Computed values

formula & case & functional & shortest Ta–Al interatomic distance [Å] & shortest Ta–Sc interatomic distance [Å] & Bader partial charge on the Ta solute [e] & normal expansion relative to the clean grain boundary [Å] \\
\hline
Ta_Al at the Σ11 (113)[1-10] STGB in L1₂ Al3Sc & 0.9 solute atoms per nm² & r²SCAN & 2.86 & 2.93 & -0.64 & 0.04 \\